First-principles data

methylated amorphous SiO2 (a model of SiOCH), with 2.8 Si-CH3 and 1.4 OH per nm², tris(dimethylamino)(methyl)silane adsorbed, 1.45 nm² cell; transition-state theory on HSE06-D3(BJ)//r2SCAN+rVV10 (remark: not checked against measurements; one patch of a glass that a learned potential made; the slab may have a lower form); activation energy of non-dissociative desorption at 250 °C (Arrhenius): 0.84 eV; lg(k_des/s⁻¹), molecular desorption, T = 150 °C: 8.4; lg(k_des/s⁻¹), molecular desorption, T = 250 °C: 10.3; lg(k_des/s⁻¹), molecular desorption, T = 350 °C: 11.6; lg(k_des/s⁻¹), molecular desorption, T = 450 °C: 12.5
scandium-doped Hf0.5Zr0.5O2 in the polar Pca2_1 phase, Sc on 12.5% of cation sites with compensating V_O on 3.12% of O sites, biaxially strained (+2%) (111) film, one Hf14Zr14Sc4O62 special quasi-random supercell, monodomain state, direction 1 the long axis and direction 3 the polar axis, with P measured from fluorite; r2SCAN+rVV10 (remark: not checked against measurements; the polar phase is strongly distorted); stiffness matrix element C11: 266 GPa; stiffness matrix element C22: 374 GPa; stiffness matrix element C33: 377 GPa; stiffness matrix element C23: 114 GPa; stiffness matrix element C13: 67 GPa; stiffness matrix element C12: 101 GPa